Calculated properties

Formula	Space group	Case	Method	Remark	Result
Zn5S3Te2	C2	+3% uniaxial strain along [010]	Stillinger-Weber (force field)	-	strain-induced change in total energy 4.691 meV atom⁻¹; uniaxial stress (+ tensile, − compressive) 2.162 GPa
Ge2SiN4	P21/m	-3% biaxial strain in the (001) plane	SevenNet-0 (machine-learned potential)	-	strain-induced change in total energy 23.62 meV atom⁻¹; half-trace of the in-plane stress tensor (compression negative) -11.00 GPa
GeSi<sub>7</sub>	P-43m, cubic	(001) in-plane biaxial strain of -3.6%	GFN1-xTB (tight binding)	-	strain-induced change in total energy 25.16 meV atom⁻¹; half-trace of the in-plane stress tensor (compression negative) -5.221 GPa
GeSi<sub>4</sub>	C2/m, monoclinic	ε = +3% along [010], all other strain components zero	Tersoff (force field)	-	strain-induced change in total energy 9.850 meV atom⁻¹; uniaxial stress (+ tensile, − compressive) 5.035 GPa
Cd<sub>4</sub>HgSe<sub>2</sub>Te<sub>3</sub>	Imm2, orthorhombic	(100) in-plane biaxial strain of +1%	r²SCAN	-	strain-induced change in total energy 1.382 meV atom⁻¹; half-trace of the in-plane stress tensor (compression negative) 0.693 GPa
alpha-cristobalite SiO<sub>2</sub>	P4<sub>1</sub>2<sub>1</sub>2, tetragonal	+3% biaxial strain in (110), no Poisson relaxation	Tersoff (force field)	-	strain-induced change in total energy 8.872 meV atom⁻¹; half-trace of the in-plane stress tensor (compression negative) 3.105 GPa
AlGeSiO<sub>6</sub>	P2, monoclinic	+1.6% biaxial strain in (001), no Poisson relaxation	DFT-LDA	doubtful	strain-induced change in total energy 5.020 meV atom⁻¹
SnSiGe	Cm	+1.6% biaxial strain in the (100) plane	GFN1-xTB (tight binding)	-	strain-induced change in total energy 5.038 meV atom⁻¹; half-trace of the in-plane stress tensor (compression negative) 1.920 GPa